{"formula": "otherwise H-covered Si(001)-2×1", "case": "reaction Si3H8(g) → Si3H7* + H* (dissociative adsorption) at the two atoms of one dimer (bare Si and bare Si), 2.36 nm² cell", "xc": "transition-state theory on rev-vdW-DF2//r2SCAN+rVV10", "remark": "r2SCAN+rVV10 missed its lab check on barriers", "log10(kf/s⁻¹) at 800 °C starting from the adsorbed pre-reaction complex": 11.6, "log10(kf/s⁻¹) at 1000 °C starting from the adsorbed pre-reaction complex": 11.7}
{"formula": "otherwise Cl-terminated Si(001)-(2×1) with rebonded SB steps", "case": "reaction CH3* + H* → CH4(g) (recombinative desorption) at two neighbouring rebonded atoms at a step's foot (Ge-CH3 and Ge-H), 4.73 nm² cell", "xc": "transition-state theory on HSE06-D3(BJ)//r2SCAN+rVV10 with a CCSD(T) cluster correction", "remark": "r2SCAN+rVV10 missed its lab check on barriers; a state with two lone dangling bonds may have a lower, spin-polarized form", "log k (base 10, s⁻¹), 400 °C": -6.9, "log k (base 10, s⁻¹), 600 °C": -2.3, "log k (base 10, s⁻¹), 800 °C": 0.6, "log k (base 10, s⁻¹), 1000 °C": 2.6}